DFT results

GGA-PBEsol predicts that Zr9TiIn2 (Pmmm) has a total magnetic moment per atom of 0.00 μB/atom.
r²SCAN predicts that LuMn4Al8 (I4/mmm) has a total magnetic moment per atom of 0.00 μB/atom.